{"compound": "GaVS2", "space_group": "P-6m2", "method": "r2SCAN", "electric field gradient (EFG) V_zz at gallium nuclei [×10²¹ V/m²]": -0.59, "electric field gradient asymmetry η at the gallium nucleus": 0.00, "Ga NQCC (absolute value) [MHz]": 2.43, "position of the highest-frequency peak in the gallium NQR spectrum [MHz]": 1.22, "electric field gradient (EFG) V_zz at vanadium nuclei [×10²¹ V/m²]": -3.42, "electric field gradient asymmetry η at the vanadium nucleus": 0.00}
{"compound": "Hf₃Zr₆N", "space_group": "Cmc2₁, No. 36", "method": "r2SCAN", "formation enthalpy [eV atom⁻¹]": -0.41}
{"compound": "Sc4Au3Ga", "space_group": "R-3m", "method": "r2SCAN", "average interband ε₂ between 800 and 2500 nm": 22}
{"compound": "A15 Mo₃Ga", "space_group": "Pm-3n, No. 223", "method": "r2SCAN", "average volume of molybdenum atoms by Bader partitioning [Å3]": 15.5, "average volume of gallium atoms by Bader partitioning [Å3]": 13.6}